| compound | symmetry | case | functional | remark | result |
|---|---|---|---|---|---|
| ordered Mg$_{0.2}$Zn$_{0.8}$S | #156 | Zn vacancy defect (Vac$_\text{Zn}$), 1b position, fractional coordinates 1/3, 2/3, 0.7 | r2SCAN with HSE06 band edges | - | E$_{ZPL}$ (electron capture, initial charge -1) 2.02 eV; structural relaxation energy after a defect of charge -1 captures an electron 0.41 eV; mean energy of the phonons coupled to electron capture by a center of charge -1 29 meV; lower bound on the HR factor for electron capture at charge -1 14.0; classical barrier height E$_b$ for radiationless electron capture at defect charge -1 1.60 eV; emission maximum assuming radiative electron capture by a center of charge -1 1.62 eV |
| beta-thorium tetrachloride | - | Cl vacancy defect (Vac$_\text{Cl}$) | r2SCAN+rVV10 with HSE06 band edges | further charges may be stable | zero-phonon line for hole capture in charge state 0 4.09 eV; Franck–Condon relaxation energy on hole trapping by the 0 charge state 0.84 eV; average phonon energy ⟨ħω⟩ for hole trapping at a defect of charge 0 31 meV; lower bound on the electron–phonon coupling strength (Huang–Rhys S) for hole capture at defect charge 0 27.2; classical hole capture barrier from the configuration coordinate diagram (initial charge 0) 3.15 eV; luminescence band maximum for radiative capture of a hole by the defect with charge 0 3.25 eV |